Ag on Zn's site next to a vacancy of S in zinc-blende ZnS (F-43m) (charge -1, atom: Ag with 3 Zn at 2.66 Å and 3 S at 2.75 Å, part of the defect) was studied in r²SCAN, where its Bader charge of Ag (ground state) equals 0.04 e.
Within r²SCAN, Ag substituting for vanadium in vanadium(III) nitride (VN) (P6̄m2) is found to have a Bader charge of Ag of 0.45 e, a magnetic moment of Ag of 0 μB, a relaxation volume of 6.4 Å³, a shortest Ag-N distance of 2.23 Å and a shortest Ag-V distance of 2.61 Å.